Al3B2Ru4 (space group #123), conduction electrons by HSE06+SOC -> thermopower at 300 K for a doping level of 1e+18 cm⁻³ -1 μV K⁻¹, thermopower at 300 K for a doping level of 1e+19 cm⁻³ -1 μV K⁻¹, thermopower at 300 K for a doping level of 1e+20 cm⁻³ -1 μV K⁻¹, thermopower at 300 K for a doping level of 1e+21 cm⁻³ -2 μV K⁻¹
apatite-type Sr5(PO4)3F, conduction electrons by HSE06+SOC -> thermopower at 300 K for a doping level of 1e+18 cm⁻³ -399 μV K⁻¹, thermopower at 300 K for a doping level of 1e+19 cm⁻³ -208 μV K⁻¹, thermopower at 300 K for a doping level of 1e+20 cm⁻³ -64 μV K⁻¹
bismuth orthotantalate (space group #30), conduction electrons by r2SCAN+SOC -> thermopower at 300 K for a doping level of 1e+18 cm⁻³ -642 μV K⁻¹, thermopower at 300 K for a doping level of 1e+19 cm⁻³ -444 μV K⁻¹, thermopower at 300 K for a doping level of 1e+20 cm⁻³ -253 μV K⁻¹, thermopower at 300 K for a doping level of 1e+21 cm⁻³ -88 μV K⁻¹
LiAgV2O4F4 (space group P2/c), holes by HSE06+SOC (remark: The holes are so heavy that they may hop rather than move in bands, which the calculation assumes) -> thermopower at 300 K for a doping level of 1e+18 cm⁻³ 813 μV K⁻¹, thermopower at 300 K for a doping level of 1e+19 cm⁻³ 615 μV K⁻¹, thermopower at 300 K for a doping level of 1e+20 cm⁻³ 416 μV K⁻¹, thermopower at 300 K for a doping level of 1e+21 cm⁻³ 217 μV K⁻¹
MgO6PdSr3 (space group #167), conduction electrons by HSE06+SOC (remark: The electrons are so heavy that they may hop rather than move in bands, which the calculation assumes) -> thermopower at 300 K for a doping level of 1e+18 cm⁻³ -819 μV K⁻¹, thermopower at 300 K for a doping level of 1e+19 cm⁻³ -620 μV K⁻¹, thermopower at 300 K for a doping level of 1e+20 cm⁻³ -423 μV K⁻¹, thermopower at 300 K for a doping level of 1e+21 cm⁻³ -230 μV K⁻¹
Wadsley–Roth Nb9O25P (space group #82), valence-band holes by r2SCAN+SOC -> thermopower at 300 K for a doping level of 1e+18 cm⁻³ 648 μV K⁻¹, thermopower at 300 K for a doping level of 1e+19 cm⁻³ 450 μV K⁻¹, thermopower at 300 K for a doping level of 1e+20 cm⁻³ 256 μV K⁻¹, thermopower at 300 K for a doping level of 1e+21 cm⁻³ 82 μV K⁻¹
kieserite-type MgSeO4·H2O (space group #15), conduction electrons by r2SCAN+SOC -> thermopower at 300 K for a doping level of 1e+18 cm⁻³ -416 μV K⁻¹, thermopower at 300 K for a doping level of 1e+19 cm⁻³ -224 μV K⁻¹, thermopower at 300 K for a doping level of 1e+20 cm⁻³ -75 μV K⁻¹
K3Rh(C2O4)2Cl2·4H2O (space group C2/m), holes by HSE06+SOC (remark: The holes are so heavy that they may hop rather than move in bands, which the calculation assumes) -> thermopower at 300 K for a doping level of 1e+18 cm⁻³ 719 μV K⁻¹, thermopower at 300 K for a doping level of 1e+19 cm⁻³ 520 μV K⁻¹, thermopower at 300 K for a doping level of 1e+20 cm⁻³ 322 μV K⁻¹, thermopower at 300 K for a doping level of 1e+21 cm⁻³ 120 μV K⁻¹
SrSe2 (space group I4/mcm), holes by r2SCAN+SOC (remark: The undoped crystal's own electrons and holes change the coefficient by 10 μV/K or more up to 10¹⁸ per cm³ at 900 K, and the second set's often at heavier doping and lower temperature too. Those values hang on the gap, and on giving electrons and holes the same relaxation time. r2SCAN usually makes a gap too narrow. HSE06 gives these bands a gap of 1.47 eV) -> thermopower at 300 K for a doping level of 1e+18 cm⁻³ 430 μV K⁻¹, thermopower at 300 K for a doping level of 1e+19 cm⁻³ 238 μV K⁻¹, thermopower at 300 K for a doping level of 1e+20 cm⁻³ 85 μV K⁻¹, thermopower at 300 K for a doping level of 1e+21 cm⁻³ 28 μV K⁻¹
LaP3Sr3 (space group #198), conduction electrons by r2SCAN+SOC -> thermopower at 300 K for a doping level of 1e+18 cm⁻³ -575 μV K⁻¹, thermopower at 300 K for a doping level of 1e+19 cm⁻³ -379 μV K⁻¹, thermopower at 300 K for a doping level of 1e+20 cm⁻³ -197 μV K⁻¹, thermopower at 300 K for a doping level of 1e+21 cm⁻³ -91 μV K⁻¹
CaZr4O9 (space group C2/m), holes by r2SCAN+SOC -> thermopower at 300 K for a doping level of 1e+18 cm⁻³ 587 μV K⁻¹, thermopower at 300 K for a doping level of 1e+19 cm⁻³ 389 μV K⁻¹, thermopower at 300 K for a doping level of 1e+20 cm⁻³ 200 μV K⁻¹, thermopower at 300 K for a doping level of 1e+21 cm⁻³ 95 μV K⁻¹
lithium aluminum diselenide (space group #33), conduction electrons by HSE06+SOC -> thermopower at 300 K for a doping level of 1e+18 cm⁻³ -326 μV K⁻¹, thermopower at 300 K for a doping level of 1e+19 cm⁻³ -149 μV K⁻¹, thermopower at 300 K for a doping level of 1e+20 cm⁻³ -113 μV K⁻¹, thermopower at 300 K for a doping level of 1e+21 cm⁻³ -50 μV K⁻¹
Ba3PSb2 (space group #189), valence-band holes by HSE06+SOC -> thermopower at 300 K for a doping level of 1e+18 cm⁻³ 431 μV K⁻¹, thermopower at 300 K for a doping level of 1e+19 cm⁻³ 239 μV K⁻¹, thermopower at 300 K for a doping level of 1e+20 cm⁻³ 87 μV K⁻¹, thermopower at 300 K for a doping level of 1e+21 cm⁻³ 18 μV K⁻¹
ZnGa2TeSe3 (space group P1), electrons by r2SCAN+SOC -> thermopower at 300 K for a doping level of 1e+18 cm⁻³ -302 μV K⁻¹, thermopower at 300 K for a doping level of 1e+19 cm⁻³ -148 μV K⁻¹, thermopower at 300 K for a doping level of 1e+20 cm⁻³ -53 μV K⁻¹
VO(PO4) (space group P4/n), holes by HSE06+SOC -> thermopower at 300 K for a doping level of 1e+18 cm⁻³ 607 μV K⁻¹, thermopower at 300 K for a doping level of 1e+19 cm⁻³ 410 μV K⁻¹, thermopower at 300 K for a doping level of 1e+20 cm⁻³ 218 μV K⁻¹, thermopower at 300 K for a doping level of 1e+21 cm⁻³ 73 μV K⁻¹
AgHgPS4 (space group #7), conduction electrons by r2SCAN+SOC -> thermopower at 300 K for a doping level of 1e+18 cm⁻³ -347 μV K⁻¹, thermopower at 300 K for a doping level of 1e+19 cm⁻³ -164 μV K⁻¹, thermopower at 300 K for a doping level of 1e+20 cm⁻³ -49 μV K⁻¹, thermopower at 300 K for a doping level of 1e+21 cm⁻³ -46 μV K⁻¹
CuPSr (space group #194), conduction electrons by r2SCAN+SOC (remark: The undoped crystal's own electrons and holes change the coefficient by 10 μV/K or more up to 10²⁰ per cm³ at 300 K, up to 10²⁰ at 600 K and up to 10²¹ at 900 K, and the second set's often at heavier doping and lower temperature too. Those values, of which some even have their sign reversed, hang on the overlap, and on giving electrons and holes the same relaxation time. r2SCAN can close a real gap. HSE06 gives these bands a gap of 0.35 eV) -> thermopower at 300 K for a doping level of 1e+18 cm⁻³ 2 μV K⁻¹, thermopower at 300 K for a doping level of 1e+19 cm⁻³ -3 μV K⁻¹, thermopower at 300 K for a doping level of 1e+20 cm⁻³ -45 μV K⁻¹, thermopower at 300 K for a doping level of 1e+21 cm⁻³ -46 μV K⁻¹
BiP5 (space group P21/m), electrons by HSE06+SOC -> thermopower at 300 K for a doping level of 1e+18 cm⁻³ -22 μV K⁻¹, thermopower at 300 K for a doping level of 1e+19 cm⁻³ -30 μV K⁻¹, thermopower at 300 K for a doping level of 1e+20 cm⁻³ -66 μV K⁻¹, thermopower at 300 K for a doping level of 1e+21 cm⁻³ -33 μV K⁻¹
BPS4 (space group I222), electrons by HSE06+SOC -> thermopower at 300 K for a doping level of 1e+18 cm⁻³ -560 μV K⁻¹, thermopower at 300 K for a doping level of 1e+19 cm⁻³ -363 μV K⁻¹, thermopower at 300 K for a doping level of 1e+20 cm⁻³ -174 μV K⁻¹, thermopower at 300 K for a doping level of 1e+21 cm⁻³ -44 μV K⁻¹
kaolinite Al2H4O9Si2, conduction electrons by r2SCAN+SOC -> thermopower at 300 K for a doping level of 1e+18 cm⁻³ -401 μV K⁻¹, thermopower at 300 K for a doping level of 1e+19 cm⁻³ -210 μV K⁻¹, thermopower at 300 K for a doping level of 1e+20 cm⁻³ -67 μV K⁻¹
As6BaPt4 (space group #15), conduction electrons by r2SCAN+SOC (remark: The undoped crystal's own electrons and holes change the coefficient by 10 μV/K or more up to 10¹⁸ per cm³ at 600 K and up to 10¹⁹ at 900 K, and the second set's often at heavier doping and lower temperature too. Those values hang on the gap, and on giving electrons and holes the same relaxation time. r2SCAN usually makes a gap too narrow. HSE06 gives these bands a gap of 0.64 eV) -> thermopower at 300 K for a doping level of 1e+18 cm⁻³ -417 μV K⁻¹, thermopower at 300 K for a doping level of 1e+19 cm⁻³ -226 μV K⁻¹, thermopower at 300 K for a doping level of 1e+20 cm⁻³ -79 μV K⁻¹, thermopower at 300 K for a doping level of 1e+21 cm⁻³ -26 μV K⁻¹
MgSb4Se7 (space group #12), conduction electrons by r2SCAN+SOC (remark: The undoped crystal's own electrons and holes change the coefficient by 10 μV/K or more up to 10¹⁸ per cm³ at 600 K and up to 10¹⁹ at 900 K, and the second set's often at heavier doping and lower temperature too. Those values hang on the gap, and on giving electrons and holes the same relaxation time. r2SCAN usually makes a gap too narrow. HSE06 gives these bands a gap of 0.58 eV) -> thermopower at 300 K for a doping level of 1e+18 cm⁻³ -278 μV K⁻¹, thermopower at 300 K for a doping level of 1e+19 cm⁻³ -126 μV K⁻¹, thermopower at 300 K for a doping level of 1e+20 cm⁻³ -43 μV K⁻¹
As3O9Sc (space group #9), valence-band holes by r2SCAN+SOC (remark: The holes are so heavy that they may hop rather than move in bands, which the calculation assumes) -> thermopower at 300 K for a doping level of 1e+18 cm⁻³ 728 μV K⁻¹, thermopower at 300 K for a doping level of 1e+19 cm⁻³ 530 μV K⁻¹, thermopower at 300 K for a doping level of 1e+20 cm⁻³ 332 μV K⁻¹, thermopower at 300 K for a doping level of 1e+21 cm⁻³ 133 μV K⁻¹
GeO5Sn3 (space group #4), valence-band holes by r2SCAN+SOC -> thermopower at 300 K for a doping level of 1e+18 cm⁻³ 477 μV K⁻¹, thermopower at 300 K for a doping level of 1e+19 cm⁻³ 282 μV K⁻¹, thermopower at 300 K for a doping level of 1e+20 cm⁻³ 114 μV K⁻¹, thermopower at 300 K for a doping level of 1e+21 cm⁻³ 37 μV K⁻¹
bismuth scandium oxide (space group #161), valence-band holes by HSE06+SOC -> thermopower at 300 K for a doping level of 1e+18 cm⁻³ 764 μV K⁻¹, thermopower at 300 K for a doping level of 1e+19 cm⁻³ 566 μV K⁻¹, thermopower at 300 K for a doping level of 1e+20 cm⁻³ 370 μV K⁻¹, thermopower at 300 K for a doping level of 1e+21 cm⁻³ 186 μV K⁻¹
SiS2-type beryllium dibromide, conduction electrons by r2SCAN+SOC -> thermopower at 300 K for a doping level of 1e+18 cm⁻³ -418 μV K⁻¹, thermopower at 300 K for a doping level of 1e+19 cm⁻³ -227 μV K⁻¹, thermopower at 300 K for a doping level of 1e+20 cm⁻³ -87 μV K⁻¹, thermopower at 300 K for a doping level of 1e+21 cm⁻³ -48 μV K⁻¹
rhombohedral LaGaO3 (space group R-3c), holes by r2SCAN+SOC -> thermopower at 300 K for a doping level of 1e+18 cm⁻³ 750 μV K⁻¹, thermopower at 300 K for a doping level of 1e+19 cm⁻³ 552 μV K⁻¹, thermopower at 300 K for a doping level of 1e+20 cm⁻³ 354 μV K⁻¹, thermopower at 300 K for a doping level of 1e+21 cm⁻³ 166 μV K⁻¹
AgAlGeTe4 (space group I-4), electrons by HSE06+SOC -> thermopower at 300 K for a doping level of 1e+18 cm⁻³ -378 μV K⁻¹, thermopower at 300 K for a doping level of 1e+19 cm⁻³ -190 μV K⁻¹, thermopower at 300 K for a doping level of 1e+20 cm⁻³ -59 μV K⁻¹
monoclinic bismuth trioxide, valence-band holes by r2SCAN+SOC -> thermopower at 300 K for a doping level of 1e+18 cm⁻³ 584 μV K⁻¹, thermopower at 300 K for a doping level of 1e+19 cm⁻³ 386 μV K⁻¹, thermopower at 300 K for a doping level of 1e+20 cm⁻³ 197 μV K⁻¹, thermopower at 300 K for a doping level of 1e+21 cm⁻³ 72 μV K⁻¹
L12 Al3Ho, conduction electrons by r2SCAN+SOC (remark: The undoped crystal's own electrons and holes change the coefficient by 10 μV/K or more up to 10²¹ per cm³ at 300 K, up to 10²¹ at 600 K and up to 10²¹ at 900 K, and the second set's often at heavier doping and lower temperature too. Those values hang on the overlap, and on giving electrons and holes the same relaxation time. r2SCAN can close a real gap. In the DFT code and without spin-orbit coupling, HSE06 gives these bands no gap) -> thermopower at 300 K for a doping level of 1e+18 cm⁻³ 0 μV K⁻¹, thermopower at 300 K for a doping level of 1e+19 cm⁻³ 0 μV K⁻¹, thermopower at 300 K for a doping level of 1e+20 cm⁻³ 0 μV K⁻¹, thermopower at 300 K for a doping level of 1e+21 cm⁻³ 0 μV K⁻¹
BCa2ClO3 (space group #14), conduction electrons by HSE06+SOC -> thermopower at 300 K for a doping level of 1e+18 cm⁻³ -395 μV K⁻¹, thermopower at 300 K for a doping level of 1e+19 cm⁻³ -205 μV K⁻¹, thermopower at 300 K for a doping level of 1e+20 cm⁻³ -70 μV K⁻¹
double perovskite barium indium tantalate, valence-band holes by HSE06+SOC -> thermopower at 300 K for a doping level of 1e+18 cm⁻³ 750 μV K⁻¹, thermopower at 300 K for a doping level of 1e+19 cm⁻³ 552 μV K⁻¹, thermopower at 300 K for a doping level of 1e+20 cm⁻³ 355 μV K⁻¹, thermopower at 300 K for a doping level of 1e+21 cm⁻³ 172 μV K⁻¹